Computed values

According to vdW-DF2, substitutional Pb on the Al site (next to 12 Ag) in Ag7Al3 (P-1) (sublattice concentration 1/9) has a DOS near EF (about ±0.4 eV) of 0.279 states/eV per atom.

According to HSE06 hybrid DFT, substitutional Pb on the Ti site in Ti4O5 (I4/m) (sublattice concentration 1/16) (remark: doubtful: the cell isn't fully relaxed) has a DOS near EF (about ±0.4 eV) of 0.227 states/eV per atom.

According to mBEEF, Mo substituting for Fe in HfFeAl5 (P4/mmm) (1 in 4) has a DOS near EF (about ±0.4 eV) of 0.430 states/eV per atom.

According to PBEsol+SOC, Pt7Al (Fm-3m) has a DOS near EF (about ±0.4 eV) of 0.929 states/eV per atom.